First-principles data

| Crystal | Case | Functional | Remark | Result |
|---|---|---|---|---|
| binding of the CHN4⁻ anion to [Ni(H2O)6]²⁺ yielding [Ni(CHN4)(H2O)5]⁺ + H2O in water | ligand, in any protonation state: tetrazolate | ωB97M-V/SMD//B3LYP-D4 with 12 explicit outer waters | this method missed its lab check; the method's mean absolute error on like measurements is 1.8 log units | log10 of the association constant at 25 °C 3.5; Δ_rG° at 25 °C -19.7 kJ/mol |
| the reaction CHCHC* → CHC* + CH* on Rh(111) precovered with 7.9 O per nm² | 1.01 nm² cell | rev-vdW-DF2 | the layer rearranges into a higher form than its reference, and a lower one may exist; the search may have missed a lower arrangement of the layer | length of the breaking C-C bond at the TS 2.04 angstrom; abs(ν_imag) at the TS, rigid slab 457 cm^-1; Bader charge on the adsorbate in the transition state (net) -0.43 e; zero-point energy contribution to the forward activation barrier -0.11 eV |
| an isolated pair of neutral Al and Bi atoms | lowest electronic state found, spin-unrestricted | scalar-relativistic MP2 | unlike r2SCAN's | number of unpaired electrons (n_α − n_β) at r = 0.5 Å 0.00; number of unpaired electrons (n_α − n_β) at r = 2.2 Å 0.00 |
| O2 on the mixed cobalt/silicon-terminated CoSi2 (110) surface | - | optB88-vdW//rev-vdW-DF2 | the same calculation in rev-vdW-DF2 missed its lab check on binding energies | Gibbs free energy change on adsorption (harmonic) at 200 °C and 10 Pa -1.98 eV; Gibbs free energy change on adsorption (harmonic) at 300 °C and 10 Pa -1.73 eV; Gibbs free energy change on adsorption (harmonic) at 400 °C and 10 Pa -1.50 eV |